tetragonal TaCo<sub>2</sub>Al<sub>5</sub> (space group I4/mmm) by r2SCAN meta-GGA → total magnetic moment per atom 0.0 μB/atom
vivianite-type Ni<sub>3</sub>(PO<sub>4</sub>)<sub>2</sub>·8H<sub>2</sub>O by r2SCAN+U+rVV10 → total magnetic moment per atom 0.0 μB/atom
orthorhombic Hf<sub>4</sub>SiC<sub>2</sub> (space group Cmcm) by r2SCAN meta-GGA → total magnetic moment per atom 0.0 μB/atom
orthorhombic LaCu<sub>5</sub>Si<sub>3</sub> (space group Cmcm) by r2SCAN meta-GGA → total magnetic moment per atom 0.0 μB/atom
Ag2HgSiSe4 (space group Pmn21) by r2SCAN+rVV10 → total magnetic moment per atom 0.0 μB/atom
cubic ZnCoAl<sub>4</sub>O<sub>8</sub> (space group F-43m) by r2SCAN+U → total magnetic moment per atom 0.0 μB/atom
monoclinic ZrMoO<sub>5</sub> (space group C2/c) by HSE06 hybrid DFT → total magnetic moment per atom 0.0 μB/atom
Y12Al3O5 (space group Ia-3d) by r2SCAN meta-GGA (remark: the magnetic order is undecided) → total magnetic moment per atom 0.1 μB/atom
tetragonal Ni<sub>2</sub>PtCu (space group P4/mmm) by r2SCAN meta-GGA → total magnetic moment per atom 0.4 μB/atom
orthorhombic BaPdIn (space group Pbcm) by r2SCAN meta-GGA → total magnetic moment per atom 0.0 μB/atom
monoclinic Ag<sub>2</sub>NiMnO<sub>4</sub> (space group P2/m) by r2SCAN+U → total magnetic moment per atom 0.0 μB/atom
cubic Nb<sub>3</sub>Be<sub>3</sub>C (space group Fd-3m) by r2SCAN meta-GGA → total magnetic moment per atom 0.0 μB/atom
triclinic Bi<sub>8</sub>IrSi<sub>7</sub>O<sub>28</sub> (space group P1) by r2SCAN meta-GGA → total magnetic moment per atom 0.0 μB/atom
rhombohedral Ba<sub>4</sub>IrO<sub>6</sub> (space group R-3c) by r2SCAN meta-GGA → total magnetic moment per atom 0.0 μB/atom
NiAsO3 (space group P1) by HSE06 hybrid DFT → total magnetic moment per atom 0.0 μB/atom
HfNb3C4 (space group R-3m) by r2SCAN meta-GGA → total magnetic moment per atom 0.0 μB/atom